{"formula": "TaSnS3Se", "case": "sheet, +1% biaxial strain in its plane", "xc": "PBEsol", "density of states within about 0.2 eV of the Fermi level [states/eV per atom]": 0.366, "energy relative to the unstrained cell [meV/atom]": 1.744, "mean in-plane stress, positive in tension [N/m]": 0.680}
{"formula": "Pt3SSe3Te2", "sg": "P3m1", "case": "ε_biax = +1.5% in the (0001) plane, all other strains zero", "xc": "PBE", "remark": "doubtful", "density of states within about 0.2 eV of the Fermi level [states/eV per atom]": 0.289}
{"formula": "Li6BSi2", "sg": "P-62m", "xc": "revPBE", "remark": "doubtful", "density of states within about 0.2 eV of the Fermi level [states/eV per atom]": 0.288}
{"formula": "HfNbO4", "sg": "P-4m2", "case": "uniaxially strained by +1.5% along [100]", "xc": "r²SCAN", "density of states within about 0.2 eV of the Fermi level [states/eV per atom]": 0.663}
{"formula": "NbMoN2", "sg": "P63/mmc", "case": "+3% biaxial strain in the (0001) plane", "xc": "RPBE", "density of states within about 0.2 eV of the Fermi level [states/eV per atom]": 0.378}
{"formula": "InGaSe2Te", "sg": "R3m", "case": "at 2 GPa", "xc": "PBE+rVV10L", "density of states within about 0.2 eV of the Fermi level [states/eV per atom]": 0.261}
{"formula": "CoAuGe2", "sg": "Pmn21", "case": "uniaxially strained by -4.5% along [100], zero transverse strain", "xc": "PBE", "density of states within about 0.2 eV of the Fermi level [states/eV per atom]": 0.378, "energy relative to the unstrained cell [meV/atom]": 17.36, "uniaxial stress, positive in tension [GPa]": -7.633}
{"formula": "ordered Li0.5Na0.5O", "sg": "P4/mmm", "xc": "PBE", "density of states within about 0.2 eV of the Fermi level [states/eV per atom]": 2.151}
{"formula": "Zr2Ta2WRe", "sg": "C2/m", "xc": "PBE+rVV10L", "density of states within about 0.2 eV of the Fermi level [states/eV per atom]": 0.611}
{"formula": "HfPtSe4", "sg": "C2/m", "case": "at the lattice parameters of TiPtSe4", "xc": "LDA", "density of states within about 0.2 eV of the Fermi level [states/eV per atom]": 0.237}
{"formula": "Ag3Zn3CdSn", "sg": "Pmm2", "xc": "r²SCAN", "remark": "doubtful: the k-mesh, or the interpolation on it, may be too coarse", "density of states within about 0.2 eV of the Fermi level [states/eV per atom]": 0.288}
{"formula": "RuCo", "sg": "P2/m", "xc": "PBE", "density of states within about 0.2 eV of the Fermi level [states/eV per atom]": 1.474, "spin polarisation near the Fermi level [%]": -7.45, "largest spin moment on one atom [μB]": 1.161}
{"formula": "Pt4NiAl5", "sg": "P3m1", "xc": "PBEsol", "density of states within about 0.2 eV of the Fermi level [states/eV per atom]": 0.407}
{"formula": "β-brass (ZnCu)", "sg": "Pm-3m", "xc": "LAK", "density of states within about 0.2 eV of the Fermi level [states/eV per atom]": 0.243, "mean Fermi velocity [10⁵ m/s]": 13.25}
{"formula": "TaW2Mo", "sg": "P2/m", "case": "(001) biaxial strain, ε = +1.5%", "xc": "PBEsol", "density of states within about 0.2 eV of the Fermi level [states/eV per atom]": 0.398, "mean Fermi velocity [10⁵ m/s]": 7.365, "energy relative to the unstrained cell [meV/atom]": 10.19, "mean in-plane stress, positive in tension [GPa]": 6.715}
{"formula": "ordered ZrTa0.5Nb0.5N2", "sg": "P-6m2", "case": "(11-20) biaxial strain, ε = +0.75%", "xc": "PBEsol", "density of states within about 0.2 eV of the Fermi level [states/eV per atom]": 0.363, "energy relative to the unstrained cell [meV/atom]": 2.329, "mean in-plane stress, positive in tension [GPa]": 4.538}
{"formula": "TaWSe2Te2", "sg": "P-6m2", "case": "pressurized to 2 GPa", "xc": "LDA", "density of states within about 0.2 eV of the Fermi level [states/eV per atom]": 0.511}
{"formula": "TiWVC2", "sg": "R3m", "case": "+2.4% biaxial strain in the (0001) plane", "xc": "PBEsol", "density of states within about 0.2 eV of the Fermi level [states/eV per atom]": 0.410, "energy relative to the unstrained cell [meV/atom]": 17.85, "mean in-plane stress, positive in tension [GPa]": 10.66}
{"formula": "CoTi", "sg": "Pm-3m", "case": "at the lattice parameters of CoGa", "xc": "LDA", "density of states within about 0.2 eV of the Fermi level [states/eV per atom]": 1.159, "mean Fermi velocity [10⁵ m/s]": 3.698, "largest spin moment on one atom [μB]": 0.000}
{"formula": "TaGe2Sb", "sg": "R3m", "xc": "r²SCAN", "density of states within about 0.2 eV of the Fermi level [states/eV per atom]": 0.535, "mean Fermi velocity [10⁵ m/s]": 3.642}
{"formula": "copper indium ditelluride", "sg": "P4/mmm", "measured": "CuInTe2 (chalcopyrite, I-42d): Young's modulus = 64 GPa (ultrasound)", "xc": "PBEsol", "density of states within about 0.2 eV of the Fermi level [states/eV per atom]": 0.478, "mean Fermi velocity [10⁵ m/s]": 7.343, "energy relative to the P3m1 structure [meV/atom]": 136.3, "shear modulus (Hill average) [GPa]": 30.93, "Young's modulus (Hill average) [GPa]": 80.03}
{"formula": "Ta3B2Si", "sg": "P-3m1", "case": "uniaxially strained by +2.4% along [0001], zero transverse strain", "xc": "LDA", "density of states within about 0.2 eV of the Fermi level [states/eV per atom]": 0.415, "energy relative to the unstrained cell [meV/atom]": 6.692, "uniaxial stress, positive in tension [GPa]": 6.733}
{"formula": "Li6CS", "sg": "P-6m2", "case": "(0001) biaxial strain, ε = +1.5%", "xc": "PBEsol", "density of states within about 0.2 eV of the Fermi level [states/eV per atom]": 0.105, "energy relative to the unstrained cell [meV/atom]": 1.811, "mean in-plane stress, positive in tension [GPa]": 1.694}
{"formula": "ordered CoNiGe0.5Si1.5", "sg": "Pm", "xc": "r²SCAN", "density of states within about 0.2 eV of the Fermi level [states/eV per atom]": 0.356}